Q: What does hybrid DFT (HSE06) give for substitutional Co on the B site (Co$_\text{B}$) in c-BN (charge 0, spin 1, about Cs symmetry, nucleus: B with 4 N at 1.55 to 1.58 Å, 2.59 Å from the atom with the most spin, mean of 2 alike) (remark: in a test radical the isotropic part was over 25% off the all-electron value)?
A: The isotropic ¹¹B hyperfine coupling constant is 1.97 MHz and the b(¹¹B) (A∥ = a + 2b) is 1.26 MHz.